CuO in P42/mmc by GGA-PBE (remark: doubtful) => formation energy from the elements -0.60 eV/atom; vs expt.: CuO (monoclinic, C2/c): formation enthalpy = -157.3 kJ/mol
In<sub>2</sub>TeSe in R3m by PBE+D3 (remark: doubtful: it includes the strain energy of another functional's geometry) => formation energy from the elements -0.49 eV/atom
TaSSe in P6<sub>3</sub>mc by MACE-MPA-0 (machine-learned potential) (remark: doubtful: it includes the strain energy of another functional's geometry) => formation energy from the elements -0.93 eV/atom
Ni<sub>2</sub>AuIn<sub>2</sub> in P3m1 by r²SCAN (remark: doubtful: it includes the strain energy of another functional's geometry) => formation energy from the elements -0.17 eV/atom